Simulation summary

crystal & space group & theory & remark & bulk elastic modulus [GPa] & experimental value \\
\hline
Al2CO & P-4m2 & GGA-PBEsol & - & 156 & - \\
Na$_2$CaCl$_4$ & Cmmm & GGA-PBEsol & - & 16 & - \\
TiRh$_4$Zn$_2$Al & P4/mmm & GGA-PBEsol & - & 213 & - \\
tetragonal AgK$_{2}$RbO$_{2}$ & I4/mmm & PET-OMat-S (machine-learned potential) & - & 28 & - \\
LaAuZn$_2$Ga & Imm2 & PET-OMat-S (machine-learned potential) & - & 76 & - \\
BaCuBiSe$_3$ & P2$_1$/m & GGA-PBEsol & - & 43 & - \\
SnGeTiO$_6$ & P312 & GGA-PBEsol & - & 208 & - \\
BaLa$_2$Au & P4mm & PET-MAD-S 1.6 (machine-learned potential) & - & 28 & - \\
La$_2$Cu$_2$GeSn & P$\bar{6}$m2 & HSE & - & 73 & - \\
Sc$_4$AuIn$_3$ & P4/mmm & GGA-PBEsol & - & 82 & - \\
Sc$_5$AlN$_6$ & Cmmm & PET-OMat-S (machine-learned potential) & - & 196 & - \\
Ba$_2$CrTaSO$_5$ & I4mm & SevenNet-0 (machine-learned potential) & not the ground state & 97 & - \\
Fe (iron) & Fm$\bar{3}$m & PET-OMAD-S (machine-learned potential) & - & 300 & Fe (Im-3m): bulk modulus = 170 GPa (isothermal) \\
Mg$_2$CdZn$_2$S$_5$ & I$\bar{4}$m2 & GGA-PBEsol & - & 66 & - \\
MgHg$_2$Zn$_2$S$_5$ & R3m & PET-MAD-S 1.6 (machine-learned potential) & - & 62 & - \\
Al4PAs3 & I-42m & LDA & - & 79 & - \\